DFT results

PET-OMat-S (machine-learned potential) run on tetragonal Hf2Ni2Au intermetallic (space group #127) finished: min. optical phonon freq. at Γ (imag. as negative) = 69.31 cm⁻¹